At the MACE-MPA-0 (machine-learned potential) level, AuRh$_{2}$Y$_{2}$ (space group P4/mbm, no. 127) (remark: without LO-TO splitting) shows an ω$_{max}$(Γ) of 188 cm-1. According to DFT (PBEsol), NbSnTi$_{2}$ (space group Cmcm, no. 63) (remark: without LO-TO splitting) has an ω$_{max}$(Γ) of 287 cm-1. At the PET-OMAD-S (machine-learned potential) level, NbV2W3Mo6 (space group Cmmm) (remark: without LO-TO splitting) shows an ω$_{max}$(Γ) of 260 cm-1. According to DFT (PBEsol), Co$_{6}$V$_{7}$ (space group R-3m, no. 166) (remark: without LO-TO splitting) has an ω$_{max}$(Γ) of 404 cm-1.